Calculated properties

Formula; Space group; Functional; Volume-normalised absorption cross-section of a small spherical particle in water over 400–700 nm [μm²/μm³]; Volume-normalised absorption cross-section of a small spherical particle in water over 700–1350 nm [μm²/μm³]
monoclinic PdAuSn4; P2_1/c; r2SCAN meta-GGA; 11; 3.2